First-principles data

When a surface Ni atom (bonded to 4 Si, and to N and Ta of the adsorbate; 0.4 Å above the adsorbate-free surface's top heavy atom) beside reacted Ta(NMe2)5 (split into C8H24N4Ta (on Ni and Si) and C2H6N (on Ni and Si)) on clean NiSi(010) (Pnma setting, b the shortest axis) (coverage 0.44 × 10¹⁴ cm⁻²) is calculated with PBEsol ΔSCF on r2SCAN+rVV10 geometries (remark: its lab check passed, but had no case like this; the thin slab distorts; the surface is metastable, as it has a lower form; its calibration, in a metal, may not carry over; other products may be lower), the BE(Ni 2p3/2) relative to the Fermi edge with single-line experimental calibration is 853.13 eV.